Compound, Case, Theory, Remark, "Infrared intensity per cell, sum of the two in-plane polarizations [km/mol]"
α-cristobalite SiO2(101) with a single-silanol density of 4.9 nm⁻², "band of the Si-O stretch of OH bonded to Si (mixed with the bend of OH bonded to Si; motion of the slab's own bonds; 6 modes per cell) at the reacting site before the step Ru(chd)(CO)3 → Ru(chd)(CO)2* + CO (chd = 1,3-cyclohexadiene), 1.6 nm² cell", PBEsol, "not checked against measurements; rough, from few k-points", 750